Computed values

At the r²SCAN+rVV10 level, an m-Hf0.5Zr0.5O2 (-111) slab in vacuum (P21/c, 6 cation layers) (Hf and Zr in alternate planes, bare, doped with 1 Ge for Hf per 44 Å² cell, dopants in the outermost cation layer) (remark: not checked against measurements) shows a solution energy (rutile GeO2 consumed, monoclinic HfO2 formed) of 0.448 eV per Ge and a ΔE_vac(doped) − ΔE_vac(undoped) with ΔE_vac taken as dopant-side face minus far face of -0.20 eV.

At the PBEsol on r²SCAN+rVV10 geometries level, a T-phase (P42/nmc) ZrO2 (101) film with 6 layers of metal ions and vacuum on both sides (indexed on a 3.6 × 3.6 × 5.2 Å cell, bare, doped with 1 Ge for Zr per 45 Å² cell, dopants in the middle layers) (remark: not checked against measurements) shows a solution energy (rutile GeO2 consumed, monoclinic ZrO2 formed) of 0.161 eV per Ge and a magnitude of the change in the vacuum-level step ΔE_vac due to doping of 0.02 eV.